Simulation summary

Formula & Case & Theory & Remark & Zn 2p3/2 core-level binding energy (CLBE, from the surface's pre-adsorption vacuum level, aligned to one measured peak) [eV] \\
\hline
bare, unpassivated amorphous InGaZnO$_{4}$ & Zn atom (in CH3Zn; bonded to C, and to 2 O of the surface) of reacted ZnMe2 (split into CH3Zn (on O) and CH3 (on In)), areal coverage of 0.86 per square nanometer & r2SCAN ΔSCF on r2SCAN+rVV10 geometries & its lab check passed, but had no case like this; one small patch, and a learned potential made the glass; its calibration, in a metal, may not carry over; other products may be lower & 1027.33 \\
hydroxylated wurtzite ZnO(0001), with 5.6 bridging OH per nm² & surface Zn atom (bonded to 4 O; 1.3 Å below the adsorbate-free surface's top heavy atom; one of 2 alike) beside intact adsorbed EtOH, coverage 0.92 per nm² & PBEsol ΔSCF on r2SCAN+rVV10 geometries & the slab has an unscreened polarization field; the slab's own field lowers the top's lines by roughly 0.2 eV against the substrate's; its calibration, in a metal, may not carry over; at best metastable, as a reacted form is lower; a bond of the surface opens & 1024.51 \\